Q: What does rev-vdW-DF2 give for an ultrathin sheet of WMo₂SnTe₈ (+1.5% in-plane uniaxial strain perpendicular to the shortest lattice vector) (remark: doubtful)?
A: The E_vac − EF is 4.66 eV.